Calculated properties

low-density a-InGaZnO4 (ρ = 5.53 g/cm³), O atom (bonded to 3 In and 1 Ga; 3.91 Å from the defect) at interstitial H (charge +1; as a hydroxyl; nearest metals Zn at 2.5 Å, Ga at 2.7 Å, In at 2.8 Å, Zn at 2.9 Å and Zn at 3.0 Å)
functional: HSE06 on r2SCAN geometries
remark: such values missed their lab check; a learned potential made the glass
¹⁷O quadrupolar coupling constant C_Q: -1.77 MHz